Simulation summary

1. K₂LiGaAs₂(1 1 0) slab [Cmce, no. 64], 9.6 Å film: hybrid DFT (HSE06) mean distance to the nearest neighbour 2.740 Å, distance between the film's outermost nuclei 8.248 Å, shortest distance between two atoms 2.328 Å
2. AuCuSn₂ [P-1, no. 2], Sb atom occupying a Sn lattice site (site 3 of 3), 1 in 12: hybrid DFT (HSE06) density of states within about 0.4 eV of the Fermi level 0.325 states/eV per atom
3. Y₆C₂NTe₃, (010) film, about 11 Å thick ({11-20} on the underlying hexagonal axes), with S for the outermost Te: DFT (PBEsol) mean distance to the nearest neighbour 2.473 Å, height between the outermost atoms 9.320 Å, distance from a replaced site to the nearest atom of the rest of the film 2.808 Å
4. Zr₂TiPd₃GeSi₂ [Imm2, no. 44]: SevenNet-l3i5 (machine-learned potential) shear modulus (Hill average) 33.05 GPa, Young's modulus (Hill average) 91.64 GPa, highest zone-centre vibration of the computed cell 294.8 cm⁻¹, energy of mixing from Ti3Pd3GeSi2 and Zr3Pd3GeSi2 in the Imm2 structure 8.758 meV/atom, Poisson's ratio (Hill average) 0.386, longitudinal speed of sound in a polycrystal 5.149 km/s